Simulation summary

crystal  symmetry  functional  cell length a [Å]  c lattice constant [Å]  crystallographic density D$_{x}$ [g/cm3]  nearest-neighbor distance averaged over all atoms [Å]  minimum nearest-neighbour distance [Å]
NbMo$_{8}$  I4/mmm, #139  r²SCAN  9.501  3.164  10.01  2.716  2.691